First-principles data

* underdense amorphous InGaZnO4 of density 5.24 g/cm³, Ga atom (bonded to 4 O; 3.94 Å from the defect) at interstitial H (charge -1; as H on metal; nearest metals In at 1.8 Å, In at 2.9 Å, Zn at 3.3 Å, In at 3.4 Å and Zn at 3.5 Å): LAK on r2SCAN geometries (remark: such values missed their lab check; a learned potential made the glass; usually not the lowest form at this charge) quadrupole coupling C_Q of ⁷¹Ga 14.5 MHz
* gaseous Zr(NMe2), name: (dimethylamido)zirconium: binary-encounter-Bethe (BEB) theory on Hartree-Fock orbitals with an ωB97M-V threshold (remark: not checked against measurements; Hartree-Fock's electronic state may differ from DFT's; a ground state's spin is unsure) peak total electron-impact ionization cross section 13.9 Å², electron energy at the peak of the ionization cross section 62 eV
* pristine Cu(111), C atom (in C8H8O2Ru; bonded to O and Ru, and to Cu of the surface; one of 2 alike) of reacted tricarbonyl(1,3-cyclohexadiene)ruthenium (split into C8H8O2Ru (on Cu) and CO (on Cu)), surface coverage 1.14 nm⁻²: PBEsol ΔSCF on r2SCAN+rVV10 geometries (remark: not checked against measurements; other products may be lower) core-level C 1s binding-energy shift (relative to C bonded to O and Ru in gaseous Ru(chd)(CO)3, after adding the adsorbate-free surface's work function) -1.95 eV
* isolated neutral Ar–Cs diatomic system, lowest-lying state found, central collision (b = 0), energy in the centre-of-mass frame: scalar-relativistic Hartree-Fock (remark: not checked against measurements) distance of closest approach (at 1 eV) 2.744 Å, distance of closest approach (at 3 eV) 2.379 Å, distance of closest approach (at 10 eV) 1.976 Å, distance of closest approach (at 30 eV) 1.595 Å, distance of closest approach (at 100 eV) 1.202 Å, distance of closest approach (at 300 eV) 0.882 Å
* the gas-phase dissociation Mo(NtBu)Br⁺ → Mo(NtBu)⁺ + Br: ωB97M-V//ωB97X-D3(BJ) (remark: not checked against measurements) dissociation energy at 0 K 3.04 eV
* bixbyite In2O3, Sc-on-In substitution (ScIn), In position of site symmetry C2, charge state 0: r2SCAN + T-matrix and Boltzmann transport (remark: this method missed its lab check) threshold defect concentration (lowering the lattice thermal conductivity at 300 K by 10%) 3.8e+20 cm⁻³
* the gas-phase dissociative ionization e⁻ + InH3(PMe3) → InH3 + PMe3⁺ + 2 e⁻: PBE0-D3(BJ)//ωB97X-D3(BJ) (remark: not checked against measurements) thermochemical threshold energy at 0 K 8.52 eV
* diamond (C), substitutional B dopant (BC), charge -1, defect conc. 1E20 cm-3, w/o free-carrier scattering: r2SCAN + T-matrix and Boltzmann transport (remark: this method missed its lab check on dopants that give free carriers) lattice thermal conductivity at 200 K 4410 W/(m K), lattice thermal conductivity at 400 K 1430 W/(m K), lattice thermal conductivity at 600 K 920 W/(m K)
* bare Si(100) in the p(2×2) buckled-dimer reconstruction, N atom (in C4H10N; bonded to 2 C, and to Si of the surface) of reacted SiH3(NEt2) (split into SiH3 (on Si) and C4H10N (on Si)), surface coverage 0.85 nm⁻²: PBEsol ΔSCF on r2SCAN+rVV10 geometries (remark: not checked against measurements; other products may be lower) core-level N 1s binding-energy shift (relative to N bonded to 2 C and Si in gaseous SiH3(NEt2)) -1.07 eV
* C54 TiGe2 in Fddd, r2SCAN structure, axes a < b < c: r2SCAN mean Fermi velocity 7.33 ×10⁵ m/s
* clean Ge(001)-2x1 with its in-plane lattice constant changed by +1.5%, reaction BH3(g) → BH2* + H* (dissociative adsorption) at the two atoms of one dimer (bare Ge and bare Ge), surface cell area 2.64 nm²: r2SCAN+rVV10 zero-point correction to the activation barrier (from the adsorbed state) -0.05 eV, zero-point correction to the transition-state energy (relative to the separated reactants) 0.04 eV, zero-point correction to the adsorption energy before reaction 0.08 eV
* the gas-phase dissociative ionization e⁻ + Ru(allyl)Br(CO)2 → Ru(allyl)(CO)2 + Br⁺ + 2 e⁻: PBE0-D3(BJ)//ωB97X-D3(BJ) (remark: not checked against measurements) thermochemical threshold energy at 0 K 14.35 eV
* the reaction Ni(dmap)2(g) + 2 SiH3N(CH3)2(g) → NiSi2(s) + CH3N(CH3)CH2C(CH3)O(g) + CH3CHCH2(g) + 3 CH3NCH2(g) + 4 H2(g) + H2O(g), dmap: 1-dimethylamino-2-propoxide: ωB97M-V with measured sublimation enthalpies and rev-vdW-DF2's formation energy of the solid (remark: this method missed its lab check) reaction enthalpy at 298 K 2.61 eV
* In-Ga-Zn oxide (amorphous, 2:1:3 metal atomic ratio), Zn atom (bonded to 4 O at 1.93 to 1.99 Å), no defects, quench #1: HSE06 on r2SCAN geometries (remark: such values missed their lab check; a learned potential made the glass) quadrupole coupling C_Q of ⁶⁷Zn -15.1 MHz
* stepped Rh(211) with one Rh atom at a depth of 0.7 Å replaced by Ti: RPBE on rescaled rev-vdW-DF2 geometries (remark: the same calculation in rev-vdW-DF2 missed its lab check on pure metals) substitution energy (Ti taken from solid Ti, Rh returned to solid Rh) -2.32 eV, segregation energy (from the like site 4.5 Å deep, negative if this site is favored) -0.14 eV
* the reaction Ta(CH3)2* → Ta(CH3)* + CH3* on N-terminated ε-TaN(10-11): optB88-vdW//rev-vdW-DF2 (remark: this method puts whole depositions too far uphill) reaction energy (each species adsorbed separately) 0.09 eV
* a-Si3N4 slab terminated by NH2 (4.3 nm⁻²) and NH (4.3 nm⁻²), reaction Ru(C6H6)(chd) → Ru(C6H6)* + chd (Ru(C6H6)(chd) = (benzene)(1,3-cyclohexadiene)ruthenium) at a full inhibitor layer of acetylacetone (enol) (bound by Hacac + NH2* → C5H7O2* + NH3; 3.4 per nm²), A = 1.16 nm², P = 10 Pa: transition-state theory on optB88-vdW//r2SCAN+rVV10 (remark: not checked against measurements; a structure isn't fully relaxed; from a constrained structure, not a true saddle; its edge-sharing tetrahedra may be unusually reactive; one patch of a glass that a learned potential made; other bonds change too; the final products' energy is unknown; the slab has a lower form; with estimated vibrations) log10 of the net rate per site in s⁻¹, ignoring competing reactions (150 °C) -78.6, log10 of the net rate per site in s⁻¹, ignoring competing reactions (250 °C) -63.7, log10 of the net rate per site in s⁻¹, ignoring competing reactions (350 °C) -53.6
* aqueous half-reaction [CoCl3(H2O)3] + e⁻ ⇌ [CoCl3(H2O)3]⁻: ωB97M-V/SMD//B3LYP-D4 with no outer waters and a literature proton hydration energy (remark: this method missed its lab check; the method's mean absolute error on like measurements is 0.49 V) standard reduction potential vs SHE 1.97 V
* Re_Mo in free-standing monolayer 2H-MoS2: dielectric-dependent range-separated hybrid r2SCAN (remark: a charge is only barely stable) most stable charge with Fermi level in mid gap 1 e, highest stable charge 1 e, lowest stable charge -1 e
* glassy Al2O3, reaction Al-O + H2 → Al-H + H-O of one molecule with one Al-O bond, after reaction at a single typical 1.79 Å bond, target Al originally 5-fold coordinated by O, leaving O 3-fold by Al at 121° and 129° to the bond: r2SCAN+rVV10 (remark: a learned potential made the glass; other bonds change too; the attacked bond doesn't fully break) Bader charge of the attacked Al 2.49 e, Bader charge of the leaving O -1.51 e, Bader charge of the molecule's attacking H -0.75 e, Bader charge of the transferred H 0.60 e
* insertion reaction SiH2Cl2 + SiCl2 → SiHCl2SiHCl2 in the gas phase: transition-state theory with Eckart tunneling on ωB97M-V//ωB97X-D3(BJ) (remark: this method missed its lab check on rates; may be far slower at low pressure) log10 of the rate constant in cm³ molecule⁻¹ s⁻¹ (100 °C, high-pressure limit) -25.8, log10 of the rate constant in cm³ molecule⁻¹ s⁻¹ (200 °C, high-pressure limit) -23.4, log10 of the rate constant in cm³ molecule⁻¹ s⁻¹ (300 °C, high-pressure limit) -21.8, log10 of the rate constant in cm³ molecule⁻¹ s⁻¹ (400 °C, high-pressure limit) -20.6
* bare (100) face of TiN, surface N atom (bonded to 5 Ti, and to Si of the adsorbate; 0.3 Å above the adsorbate-free surface's top heavy atom) beside the adsorbed product of the step SiMe3(NMe2) → SiMe3* + NMe2*, surface coverage 0.86 nm⁻²: r2SCAN on r2SCAN+rVV10 geometries (remark: the product may have lower forms) Bader charge of N (ground state) -2.09 e, Bader charge of N (with the core hole, counting its charge) -1.67 e
* reactant complex (RC) for the ligand-exchange reaction RhF6 + AlCl3 → RhClF5 + AlCl2F in the gas phase, quartet state: ωB97M-V//ωB97X-D3(BJ) (remark: not checked against measurements) enthalpy at 298 K relative to the separated reactants -260.0 kJ/mol
* In-Ga-Zn oxide (amorphous, 4:2:3 metal atomic ratio), Ga atom (bonded to 5 O; 3.78 Å from the defect) at an O vacancy holding one H (charge +1; as H on metal; the missing O was bonded to 3 In and 1 Zn; nearest metals In at 2.1 Å, In at 2.3 Å, Zn at 2.3 Å, In at 2.4 Å and Zn at 3.2 Å): HSE06 on r2SCAN geometries (remark: such values missed their lab check; a learned potential made the glass; the sign means little, as η is near 1) quadrupole coupling C_Q of ⁷¹Ga -7.6 MHz
* otherwise H-saturated Ge(001)(2×1), reaction SiH4(g) → SiH3* + H* (dissociative adsorption; SiH3 goes to the Ge atom and H to the Sn atom) at the two atoms of one dimer (bare Ge and bare Sn), surface cell area 2.56 nm²: rev-vdW-DF2//r2SCAN+rVV10 (remark: not checked against measurements) adsorption energy before reaction (negative if bound) -0.25 eV, reaction energy (from the separated reactants to the product) -0.93 eV
* GaAs (F-43m) with Mg on 3.12% of the Ga sites (6.9×10²⁰ cm⁻³), periodic array of neutral dopants, at the undoped r2SCAN lattice, no spin-orbit coupling: LAK on r2SCAN geometries (remark: the same calculation in HSE06 missed its lab check) rise of the absorption edge 0.403 eV, optical effective mass of the holes 0.444 m_e, unscreened plasma energy 1.46 eV
* HI adsorbed on Mo(110) precovered with 6.2 Br per nm², 1.12 nm² cell: r2SCAN+rVV10//rev-vdW-DF2 (remark: the same calculation in rev-vdW-DF2 missed its lab check on clean surfaces; an adsorbed state may be short-lived) change in adsorption energy from the clean surface (positive if weaker) 0.32 eV
* one Al atom on free-standing graphene with a single C vacancy under 6% biaxial tensile strain: r2SCAN+rVV10 (remark: not checked against measurements; the atom falls into the opening, which then holds it; leaving the opening costs more) barrier to pass through the sheet from where it lands 0.00 eV
* AlF2 + HF abstraction channel of the gas-phase H + AlF3 reaction: r2SCAN-D4//ωB97X-D3(BJ) reaction enthalpy at 298 K 77.2 kJ/mol
* bare W(110), reaction BuCN → C5H8N* + H* (by C-H scission; BuCN = pentanenitrile), 1.13 nm² cell, gas at 10 Pa: transition-state theory on r2SCAN+rVV10 (remark: this method missed its lab check on sticking probabilities) Arrhenius activation energy of the reaction from the adsorbed state (250 °C) 0.62 eV, log10 of the prefactor of the reaction from the adsorbed state in s⁻¹ (250 °C) 12.4, log10 of the rate constant of the reaction from the adsorbed state in s⁻¹ (250 °C) 6.4, log10 of the reverse rate constant in s⁻¹ (250 °C) 2.7, log10 of the reaction probability per collision (250 °C) 0.0
* isolated neutral Ar–Pb diatomic system, lowest state found, V(r)/(Z_1Z_2e²/4πε_0r): scalar-relativistic r2SCAN (remark: not checked against measurements; lacks spin-orbit coupling, which matters here) screening function (1.6 Å apart) 0.00147, screening function (1.8 Å apart) 0.000795, screening function (2 Å apart) 0.000417, screening function (2.2 Å apart) 0.000209, screening function (2.4 Å apart) 9.6e-05, screening function (2.6 Å apart) 3.7e-05
* aqueous-phase scission of the germanium–silicon bond in Ge(SiH3)3-SiH3 (a molecular model for SiGe) by the F⁻ ion, 3 additional explicit water molecules, 1 M etchant, direct pathway without adduct formation: LC-ωPBE-D3(BJ)/SMD//B3LYP-D4 (remark: this method missed its lab check; ωB97M-V's barriers for Ge and SiGe are far above those from measured etch rates) Gibbs energy barrier at 25 °C (largest rise from the reactants or any minimum reached first) 199.6 kJ/mol, log10 of the Eyring rate per bond in s⁻¹ (25 °C, 1 mol/L of etchant) -22.2